| formula | space group | theory | Vzz at the F nucleus [×10²¹ V/m²] | EFG asymmetry parameter η at the F site |
|---|---|---|---|---|
| NaSr2YF8 | I-4m2 | r2SCAN | 2.16 | 0.13 |